DFT results

Crystal & System & Functional & Remark & ¹⁷O C_Q [MHz] \\
\hline
a-InGaZnO₄ at a low density of 5.53 g/cm³ & O atom (bonded to 3 In; 3.32 Å from the defect) at an O vacancy (charge 0; the missing O was bonded to 4 In; nearest metals In at 2.0 Å, In at 2.1 Å, In at 2.5 Å, In at 2.5 Å and Ga at 3.5 Å) & HSE06 on r²SCAN geometries & such values missed their lab check; a learned potential made the glass & 5.46 \\